Calculated properties

Task: estimate the DFT (r2SCAN) result for AlTiTaO6 (aluminum titanium tantalum oxide) [P4_2nm].
Answer: formation energy from the elements -3.24 eV per atom

Task: estimate the hybrid DFT (HSE06) result for Ir2GeSiP2 [Pm].
Answer: formation energy from the elements -0.69 eV per atom

Q: What does DFT (r2SCAN) give for Tl4AgGaTe4 (thallium silver gallium telluride) [P-42m]?
A: The formation energy from the elements is -0.33 eV per atom.

Task: estimate the r²SCAN+rVV10 result for Tl4WO5 (thallium tungsten oxide) [P1] (no spin).
Answer: formation energy from the elements -1.38 eV per atom

Task: estimate the DFT (r2SCAN) result for NiRuAl2 [P4/mmm].
Answer: formation energy from the elements -0.78 eV per atom

Q: What does DFT (r2SCAN) give for ErCoGa [Pnma]?
A: The formation energy from the elements is -0.49 eV per atom.

Q: What does r²SCANh give for HgZn4Si5As10 [I-4]?
A: The formation energy from the elements is -0.25 eV per atom.

Q: What does r²SCAN+rVV10 give for NaLi7Mg4Cd4Bi8 [I-4m2]?
A: The formation energy from the elements is -0.41 eV per atom.

Q: What does r²SCAN+rVV10 give for LiMgGa2AlTe4 [P2_1/c]?
A: The formation energy from the elements is -0.61 eV per atom.

Q: What does r²SCAN+rVV10 give for Cu8H (copper hydride) [P-3m1]?
A: The formation energy from the elements is 0.04 eV per atom.

Q: What does r²SCAN+rVV10 give for KCdAs (potassium cadmium arsenide) [P6_3/mmc]?
A: The formation energy from the elements is -0.52 eV per atom.

Task: estimate the DFT (r2SCAN) result for Zr6TaN8 [Fm-3m].
Answer: formation energy from the elements -1.80 eV per atom

Q: What does r²SCAN+D4 give for HfPo [P4/nmm]?
A: The formation energy from the elements is -0.51 eV per atom.

Q: What does r²SCAN+U give for BaLa2MnO5 [I4/mcm]?
A: The formation energy from the elements is -3.19 eV per atom.

Task: estimate the r²SCAN+U result for FePtO2 (iron platinum oxide) [R-3m].
Answer: formation energy from the elements -1.14 eV per atom

Task: estimate the DFT (r2SCAN) result for intermetallic Y2GaAl5 [I4/mmm].
Answer: formation energy from the elements -0.45 eV per atom